Simulation summary

compound & space group & method & lowest q = 0 optical phonon frequency ν$_{opt}$ (minus sign if imaginary) [cm⁻¹] \\
\hline
SrOsO$_3$ & C2/m & MACE-MPA-0 (machine-learned potential) & 85.28 \\
Cs4TeHI & I4mm & PET-OMat-S (machine-learned potential) & 23.23 \\
LaCuZnGa$_2$ & I-4m2 & PBEsol & 51.57 \\
TiNiSi$_2$ & P4/nmm & PBEsol & 155.3 \\